Compound, Theory, "200 °C forward rate constant per site at unit coverages, log10(k/s⁻¹)", "300 °C forward rate constant per site at unit coverages, log10(k/s⁻¹)", "400 °C forward rate constant per site at unit coverages, log10(k/s⁻¹)", "log10 of the reverse rate coefficient in s⁻¹ per surface site at 300 °C, for unit coverages of the reacting species"
surface step CH2C(O)CHCCHC* + O* → CHC(O)CHCCHC* + OH* on the (0001) face of ruthenium, harmonic transition-state theory on RPBE//rev-vdW-DF2, -6.6, -3.1, -0.7, 5.0
reaction of adsorbed cyclo[CH(O)CHCHCHCHCH] with adsorbed O to adsorbed cyclo[CCHCHCH(O)CHCH] and OH on Mo(110), harmonic transition-state theory on RPBE//rev-vdW-DF2, -4.9, -1.8, 0.4, 8.6